Computed values

compound & case & functional & remark & nuclear quadrupole coupling constant C_Q of ⁶⁷Zn [MHz] \\
\hline
a-InGaZnO$_4$ obtained at a quenching rate of 270 K ps⁻¹ & Zn atom (bonded to 5 O; 2.53 Å from the defect) at interstitial H (charge -1; as a hydroxyl; nearest metals Zn at 2.5 Å, Ga at 2.8 Å, In at 2.9 Å, Zn at 3.0 Å and Ga at 3.1 Å) & HSE06 on r²SCAN geometries & such values missed their lab check; a learned potential made the glass; metals trap two of the electrons, and in HSE06 such forms are almost never as stable as charge +1; includes a lasting rearrangement of the glass & 23.1 \\